First-principles data

Q: What does r2SCAN give for InLi3 [I4/mmm]?
A: The density of states within about 0.4 eV of the Fermi level is 0.349 states/eV per atom.

Task: estimate the SCAN result for a neutral vacancy on the tantalum sublattice (V_{Ta}) in TaTi2N3 [P-3m1] (48-atom cell).
Answer: density of states within about 0.4 eV of the Fermi level 0.378 states/eV per atom

Q: What does WC give for a neutral Cu vacancy (next to 8 Al and 2 Cu) in RhCu3Al8 [C2] (36-atom cell)?
A: The density of states within about 0.4 eV of the Fermi level is 0.381 states/eV per atom.

Q: What does LDA give for an iron atom occupying a nickel lattice site (Fe_{Ni}) in β1-ZnNi (25% Fe)?
A: The density of states within about 0.4 eV of the Fermi level is 0.761 states/eV per atom, the spin polarisation near the Fermi level is -50.12 %, the net spin moment of the cell is 1.898 μB and the largest spin moment on one atom is 1.765 μB.

Q: What does LDA give for ordered Hf0.4Zr0.6N [C2/m]?
A: The density of states within about 0.4 eV of the Fermi level is 0.321 states/eV per atom.

Q: What does rev-vdW-DF2 give for neutral hydrogen at an interstitial site (H_{i}) in rock-salt VC [Fm-3m] (32-atom cell)?
A: The density of states within about 0.4 eV of the Fermi level is 0.509 states/eV per atom.

Q: What does r2SCAN give for an iridium atom occupying a platinum lattice site (Ir_{Pt}) in PtZrSi2 [Pmn21] (1 in 8)?
A: The density of states within about 0.4 eV of the Fermi level is 0.314 states/eV per atom.

Q: What does r2SCAN give for a neutral vacancy on the zirconium sublattice (V_{Zr}) in ZnNi4Zr [F-43m] (24-atom cell)?
A: The density of states within about 0.4 eV of the Fermi level is 0.699 states/eV per atom.

Q: What does optB88-vdW give for LaCo4Zn [P-6m2]?
A: The density of states within about 0.4 eV of the Fermi level is 1.227 states/eV per atom, the spin polarisation near the Fermi level is -56.26 % and the largest spin moment on one atom is 1.223 μB.

Task: estimate the LDA result for a tantalum atom occupying a niobium lattice site (Ta_{Nb}) (site 1 of 5) in NbSiC2 [Pm] (20% Ta).
Answer: density of states within about 0.4 eV of the Fermi level 0.325 states/eV per atom

Q: What does LDA give for PbPd2Ge [Pmn21]?
A: The density of states within about 0.4 eV of the Fermi level is 0.317 states/eV per atom.

Q: What does PW91 give for neutral palladium on the cadmium site (Pd_{Cd}) in PdCdLi2 [Fm-3m] (32-atom cell)?
A: The density of states within about 0.4 eV of the Fermi level is 0.306 states/eV per atom.

Task: estimate the r2SCAN result for Sb substituting for Mo (site 2 of 2) in MoAs [P63/mmc] (1 in 16).
Answer: density of states within about 0.4 eV of the Fermi level 0.448 states/eV per atom

Task: estimate the LDA result for a copper atom occupying a nickel lattice site (Cu_{Ni}) (next to 4 Co, 4 Ni and 4 Pt) in Ni3Pt2Co3 [P-4m2] (under +0.8% of biaxial strain in the (001) plane, 16.7% Cu) (remark: doubtful).
Answer: density of states within about 0.4 eV of the Fermi level 1.306 states/eV per atom and net spin moment of the cell 13.3 μB

Q: What does RPBE give for AuPt [P4/mmm] (remark: doubtful)?
A: The density of states within about 0.4 eV of the Fermi level is 0.823 states/eV per atom.

Q: What does PBEsol give for a carbon atom occupying a nitrogen lattice site (C_{N}) in δ-HfN (1 in 16)?
A: The density of states within about 0.4 eV of the Fermi level is 0.288 states/eV per atom.